{"formula": "one Zr atom on free-standing monolayer 1T-HfS2 with one S vacancy in the upper face", "case": "where it lands from above, in a periodic sheet of 47 atoms", "xc": "HSE06+rVV10 on r2SCAN+rVV10 geometries", "HOMO level, with the atom-side vacuum level as zero [eV]": -5.02, "energy of the lowest unoccupied state referenced to the atom-side vacuum level [eV]": -4.35}
{"formula": "polar orthorhombic (Pca21) HfO2 with Al on 12.5% of the cation sites and compensating vacancies on 3.12% of the O sites", "case": "(001) film at -2% biaxial strain, one quasi-random Hf28Al4O62 cell, uniform polarization reversal through the tetragonal structure", "xc": "r2SCAN+rVV10", "remark": "not checked against measurements; a more distorted form of the stress-free polar phase is lower", "E_reversed − E_initial (dopants fixed in place) [meV per formula unit]": 17.5, "P_s = ΔP/2 along the c axis [μC/cm2]": 39.7}
{"formula": "β-Ga2O3(010) slab with a fluorinated surface holding 11.6 F per nm²", "case": "ligand transfer F* + SiHCl(CH3)2 → Cl* + SiHF(CH3)2, which hands Cl to a top Ga atom (originally bonded to 3 F and 2 O), surface area of 1.37 nm² per cell", "xc": "RPBE//r2SCAN+rVV10", "remark": "not checked against measurements; the surface is metastable, as it has a lower form", "energy of the most strongly bound state found relative to the separated reactants [eV]": -0.55}
{"formula": "EtOH adsorbed on bare amorphous Al2O3", "case": "coverage 0.90 per nm², reacted: split into C2H5O (on Al) and H (on O), 1 O-H bond opened", "xc": "ωB97M-V//r2SCAN+rVV10", "remark": "not checked against measurements; one small patch, and a learned potential made the glass; other products may be lower", "energy of reactive adsorption from the gas phase, negative for exothermic adsorption [eV]": -2.20}
{"formula": "Sb_Ti-doped cubic SrTiO3 (Pm-3m) at 12.5% Ti-site occupancy (2.1×10^21 cm^-3)", "case": "periodic charge-neutral doping, pristine r2SCAN lattice constants, SOC not included", "xc": "DFT (r2SCAN)", "remark": "not checked against measurements; forms that distort the whole host were lower", "Fermi level position above the CBM (pristine host, same electron density, compensating jellium) [eV]": 0.227}
{"formula": "cubic niobium carbide", "sg": "Fm-3m", "case": "Bi diffusion via vacancies, on the Nb sublattice, in a pair with one Nb vacancy", "xc": "DFT (r2SCAN)", "Bader charge of Bi in the lowest-energy configuration [e]": 0.87, "magnetic moment of the bismuth atom in the minimum-energy configuration [μ_B]": 0, "ΔV_rel (ground state) [Å³]": 4.3, "closest Bi-C contact in the lowest-energy structure [Å]": 2.28}
{"formula": "HF2⁻-mediated Ti–O bond scission in the TiO2 model cluster TiF3-OTi(OH)3 in water", "case": "1 M etchant, 3 more waters treated explicitly, bond from the metal to the incoming group forms first", "xc": "ωB97M-V/C-PCM//B3LYP-D4", "remark": "this method missed its lab check; the metal has fewer neighbors than in many solids, so may react far more easily than its film; the metal may hold too few waters; ωB97M-V's barriers on metals are below measured ones; forms with a further bridge, which can be much lower, were left out", "activation free energy at 25 °C (largest rise from the reactants or any earlier minimum) [kJ/mol]": 69.4, "log₁₀(k_TST/s⁻¹) per bond (25 °C, [etchant] = 1 M)": 0.6}
{"formula": "NH2/NH-terminated amorphous Si3N4 (4.3 NH2/nm², 4.3 NH/nm²)", "case": "band of the Si-N stretch of NH2 bonded to Si (mixed with the motion of the slab's own bonds; 4 modes per cell) at the reacting site before the step N-H* + HfCl4 → N-HfCl3* + HCl, in-plane cell area of 1.2 nm²", "xc": "rev-vdW-DF2", "remark": "not checked against measurements; one small patch, and a learned potential made the glass", "out-of-plane IR intensity per cell [km/mol]": 40}
{"formula": "monoclinic hafnium oxide", "sg": "P21/c", "case": "C–Nb complex (CO–NbHf), ground-state structure at each charge state q", "xc": "hybrid DFT (HSE06)", "remark": "not checked against measurements", "V_rel (q = -1, E_F = VBM) [Å³]": 1.8, "V_rel (q = -1, E_F = CBM) [Å³]": 1.8, "formation energy shift per percent of tensile biaxial (001) strain, q = -1, at E_F = E_V [meV/%]": -30, "formation energy strain slope, uniaxial tension ∥ [100], q = -1, E_F − E_VBM = 0 [meV/%]": -43}
{"formula": "H-terminated Si(111) (one H per surface Si atom)", "case": "ordered monolayer of the alkene C13H24 (Si-H* + R-CH=CH2 → Si-CH2CH2R*, R = undec-10-enyl)", "xc": "optB88-vdW on rev-vdW-DF2 geometries", "remark": "this kind of calculation missed its lab check", "grafting density σ with minimum energy per molecule (σ = 3.13, 3.91 or 5.21) [molecules/nm²]": 3.91}
{"formula": "O vacancy in monoclinic HfO2(010) stack with TiN(001) electrodes and 7.5 extra O per nm²", "case": "within the monoclinic HfO2 layer, d = 4.5 Å from the electrode's outermost plane, interface 2, 4 Hf neighbours, 9.4×10¹³ cm^-2", "xc": "LAK", "remark": "one site in one model", "defect-induced gain in Bader electrons of the electrode": 0.79}
{"formula": "decomposition of adsorbed CHCHCHCHCCHCH to adsorbed CHCHCCHCH and adsorbed C2H2 on the Rh(100) surface", "xc": "harmonic transition-state theory on rev-vdW-DF2", "remark": "this method missed its lab check on barriers", "log10(k_f/s⁻¹) at 200 °C": 4.9, "log10(k_f/s⁻¹) at 300 °C": 6.5, "log10(k_f/s⁻¹) at 400 °C": 7.5, "log10 k_b (s⁻¹ per site, unit coverages) at 300 °C": 1.5}
{"formula": "InN(0001) with co-adsorbed H on surrounding sites", "case": "reaction GaCH3(g) + NH2* → NH(GaH(CH3))* (insertion in a surface bond) at a surface In atom, H adatoms at 0.75 per surface atom, one of them on an adjacent In, 1.30 nm² cell", "xc": "HSE06-D3(BJ)//r2SCAN+rVV10", "remark": "not checked against measurements; the surface rearranged as it relaxed", "product energy referenced to the separated reactants [eV]": -1.77}
{"formula": "amorphous oxide with a metal composition of In:Ga:Zn = 2:2:1", "case": "O atom (neighbours Ga at 1.95 Å (which has 5 O), Ga at 2.05 Å (5 O), In at 2.19 Å (5 O), In at 2.29 Å (6 O)), no defects, quench #7, broadening = 1 eV, energy calibrated to expt. ZnO peak", "xc": "r2SCAN with a full core hole", "remark": "such values missed their lab check; a learned potential made the glass", "O K-edge absorption onset at a cross section of 0.25 Mb [eV]": 532.21, "O K-edge XAS intensity-weighted average energy (IWAE, 528–548 eV) [eV]": 538.67, "E_peak (O K-edge XAS, peak 1 of 3) [eV]": 534.7, "O K-edge absorption peak energy (2nd of 3 peaks) [eV]": 538.0, "O K-edge absorption peak energy (3rd of 3 peaks) [eV]": 542.1}
{"formula": "slab of GaN(0001) passivated with NH2 on ¾ of its uppermost Ga atoms and NH3 on the remaining ¼, at an added HCl coverage of 3.8 per nm²", "case": "removal of one surface atom as NH3(g), surface area of 1.05 nm² per cell", "xc": "RPBE//r2SCAN+rVV10", "remark": "not checked against measurements; a rebuilt layer, which a real surface needn't reach; an upper bound; the polar slab has an unscreened field", "ΔE_removal at the most favorable site found, with any ligands drawn from the surface [eV]": 0.34}
{"formula": "interstitial Cl in non-crystalline In-Zn oxide of metal ratio In:Zn = 5:1", "case": "at a site where it rests at charge -1 as a chloride ion, with Cl bonded to In at 2.65 Å, In at 2.74 Å, In at 2.82 Å, In at 2.93 Å, Fermi level at the conduction band minimum, against ½Cl2", "xc": "HISS", "remark": "a learned potential made the glass; not checked against measurements; one site in one model; includes a lasting rearrangement of the glass", "defect formation energy, q = -1 [eV]": -0.29}
{"formula": "pristine palladium (111) substrate", "case": "Mo atom (in C5MoO5; bonded to 4 C and O, and to 2 Pd of the surface) of reacted Mo(CO)6 (split into C5MoO5 (on Pd) and CO (on Pd)), adsorption density 0.95 nm⁻²", "xc": "RPBE ΔSCF on r2SCAN+rVV10 geometries", "remark": "its lab check passed, but had no case like this; its calibration, in a metal, may not carry over; other products may be lower; less sure for a transition metal in a compound", "Mo 3d5/2 BE (vs. E_F, one-point calibration to experiment) [eV]": 227.65}
{"formula": "gas-phase conversion of Ti(CH3)Cl3 to Ti(SiCl3)Cl3 via silylation by Si2Cl6 with release of SiCl3CH3", "xc": "r2SCAN-D4//ωB97X-D3(BJ)", "remark": "not checked against measurements", "ΔH_rxn at 298 K [kJ/mol]": -16.4}
{"formula": "cleavage of the Ge-Ge linkage in the Ge cluster model Ge(GeH3)2(OH)-GeH3 by aqueous HF together with H3O⁺", "case": "reactants plus 3 explicit H2O, preformed etchant complex conc. 1 M, associative mechanism", "xc": "r2SCAN-D4/SMD//B3LYP-D4", "remark": "this method missed its lab check; the change with temperature is unreliable; ωB97M-V's barriers for Ge and SiGe are far above those from measured etch rates", "log10 of the pseudo-first-order Eyring rate constant per bond in s⁻¹ at 80 °C and 1 mol/L preassociated etchant": -10.9}
{"formula": "cubic ordered In0.25Al0.75P", "sg": "P-43m", "case": "Mg substituting for Al (MgAl), atomically ordered alloy, each species in equilibrium with its pure elemental phase", "xc": "hybrid DFT (HSE06)", "remark": "not checked against measurements", "midgap formation energy [eV]": 0.60, "thermodynamically stable charge state at E_F = E_VBM + E_g/2 [e]": -1, "formation energy at the VBM for charge state -1 [eV]": 1.81}
{"formula": "reconstructed a-SiO2 surface with F", "case": "one impact of a neutral 25 eV Ar atom, 0° incidence (along the normal), aimed 0.1 Å from the top Si atom, passing an F 0.8 Å above the top at 0.89 Å and an Si 0.4 Å below the top at 0.10 Å, slab temperature 0 K, depths from the uppermost host atom, positive into the slab", "xc": "r2SCAN molecular dynamics", "remark": "one trajectory, not a mean; a learned potential made the glass", "distance between the projectile and the closest atom at time 42.8 fs [Å]": 1.96, "distance between the projectile and the closest atom at time 62.5 fs [Å]": 2.69, "distance between the projectile and the closest atom at time 80.1 fs [Å]": 3.32, "distance between the projectile and the closest atom at time 97.7 fs [Å]": 3.84}
{"formula": "cubic zinc selenide", "sg": "F-43m", "case": "Cu_Zn substitutional defect at a 30° Shockley partial with Se core, Burgers vector 1/6⟨112⟩ on the (111) glide plane, line ∥ ⟨110⟩, lowest core energy found, defect spacing 16.0 Å along the line", "xc": "HSE06 on r2SCAN geometries", "remark": "not checked against measurements", "equilibrium charge state q at the dislocation core for E_F = E_VBM + E_g/2 [e]": 1, "most stable charge state in the bulk with the Fermi level at mid-gap [e]": -1, "0/-1 charge-state transition energy in the bulk crystal, away from the dislocation, referenced to the bulk valence band edge [eV]": 0.64}
{"formula": "Ga3AlP4", "sg": "P-43m", "case": "As on Al's site, an ordered alloy", "xc": "r2SCAN with HSE06 band edges", "maximum stable charge state [e]": 2}
{"formula": "F⁻-mediated splitting of In(NH2)2(NH3)-NHIn(NH2)2(NH3) (InN model cluster) at its In–N bond under aqueous conditions", "case": "1 M etchant, 3 more waters treated explicitly, bond from the metal to the incoming group forms first", "xc": "LC-ωPBE-D3(BJ)/SMD//B3LYP-D4", "remark": "this method missed its lab check; the metal has fewer neighbors than in many solids, so may react far more easily than its film; the metal may hold too few waters; ωB97M-V's barriers on metals are below measured ones; forms with a further bridge, which can be much lower, were left out", "activation free energy at 25 °C (largest rise from the reactants or any earlier minimum) [kJ/mol]": 51.0, "log₁₀(k_TST/s⁻¹) per bond (25 °C, [etchant] = 1 M)": 3.9}
{"formula": "the gas-phase dissociative electron attachment e⁻ + PH(NEt2)2 → P(NEt2)2 + H⁻", "xc": "PBE0-D3(BJ)//ωB97X-D3(BJ)", "remark": "not checked against measurements", "thermodynamic threshold (T = 0 K) [eV]": 2.47}
{"formula": "AlN(10-10) with 1 ML NH2 atop surface Al and 1 ML H atop surface N (one per site)", "case": "band of the rock of NH2 bonded to Al (mixed with the Al-N stretch of NH2 bonded to Al; the lower in wavenumber of 2 such; 2 modes per cell) at the reacting site before the step N-H* + N-Hf(NH2)3* → (N)2Hf(NH2)2* + NH3 (earlier: HfCl4 binds at N-H and loses Cl as HCl, then NH3 replaces the grafted group's Cl with NH2, releasing HCl (three times)), in-plane cell area of 0.9 nm²", "xc": "DFT (PBEsol)", "remark": "not checked against measurements; another conformer than in r2SCAN+rVV10; rough, from few k-points", "sum of the two in-plane components of the infrared intensity per cell [km/mol]": 540}
{"formula": "Zn_3 on TiN(111):O, with O in all sites of the next N layer", "case": "unreacted with the surface", "xc": "RPBE", "remark": "the same calculation in r2SCAN+rVV10 missed its lab check; the heaped form may be barely stable, or a saddle; an idealized termination; the flat form isn't level", "energy of the heaped or upright form relative to the flat-lying form [eV]": 0.36}
{"formula": "Ge(110), with one H on each top Ge atom", "case": "etch step Br2(g) → Br (on a further Ge and a further Ge) + Br (on a further H), with the surface's Ge-Ge and Ge-H parted, which frees HBr (the first reaction of Br2 near the Ge-Ge back bond of (*Ge)(*GeH)2GeH), 1.36 nm² cell", "xc": "transition-state theory on RPBE//r2SCAN+rVV10", "remark": "r2SCAN+rVV10 missed its lab check on barriers; another bond may react more easily", "log₁₀ of the barrier-crossing rate (s⁻¹ per free site) from the gas phase at 25 °C and 1 Torr": -10.3, "log₁₀ of the barrier-crossing rate (s⁻¹ per free site) from the gas phase at 250 °C and 1 Torr": -5.1, "log₁₀ of the barrier-crossing rate (s⁻¹ per free site) from the gas phase at 600 °C and 1 Torr": -2.3}
{"formula": "ordered Hf0.5Zr0.5O2", "sg": "P21", "case": "K substituting for Hf (KHf), chemically ordered alloy", "xc": "DFT (r2SCAN)", "number of singly occupied orbitals in the +2 charge state": 1, "number of singly occupied orbitals in the +1 charge state": 0.0, "number of singly occupied orbitals in the -1 charge state": 0.0, "number of singly occupied orbitals in the -2 charge state": 1, "number of singly occupied orbitals in the -3 charge state": 0.0, "m_loc(K), q = +2, PAW-sphere projection [μ_B]": 0.01}
{"formula": "gas-phase dissociation TeCl(OSiMe3) → TeCl + OSiMe3", "xc": "B2GP-PLYP-D3(BJ)//ωB97X-D3(BJ)", "remark": "not checked against measurements", "BDE at 0 K [eV]": 2.93}
{"formula": "Zr diffusion along the Σ7 (21-30)[0001] symmetric tilt grain boundary in hcp Ru", "xc": "DFT (PBEsol)", "remark": "the same calculation in r2SCAN missed its lab check", "Q ∥ [0001] (incl. any defect formation) [eV]": 4.12, "Q ∥ [4-510] (incl. any defect formation) [eV]": 5.30}
{"formula": "the reaction TaI5* → TaI4* + I* on Al-terminated Al3Ta(110) precovered with 5.7 I per nm²", "case": "1.4 nm² cell", "xc": "optB88-vdW//rev-vdW-DF2", "remark": "the same calculation in rev-vdW-DF2 missed its lab check on clean surfaces' barriers; the layer rearranges into a higher form than its reference, and a lower one may exist; any barrier to entering the layer is left out; no saddle was found on the path", "maximum energy along the proposed reaction path, relative to the gas-phase reactant [eV]": -0.30}